Computed values

[hybrid DFT (HSE06)] GeNZr₃ in Cmcm: bulk modulus K = 171 GPa
[DFT (PBEsol)] FeHgO in C2/m, spin polarization neglected: calculated electronic band gap = 0.00 eV